Simulation summary

GGA-PBEsol run on Ti diffusion along the Σ5 (210)[001] symmetric tilt grain boundary in fcc Ir (remark: the same calculation in r2SCAN missed its lab check) finished: migration barrier of the pair of substitutional Ti and a vacancy on Ir sites (along [001]) = 1.79 eV, migration barrier of the pair of substitutional Ti and a vacancy on Ir sites (along [1-20]) = 1.98 eV, migration barrier of the Ti interstitial or interstitialcy (along [001]) = 1.61 eV, migration barrier of the Ti interstitial or interstitialcy (along [1-20]) = 1.90 eV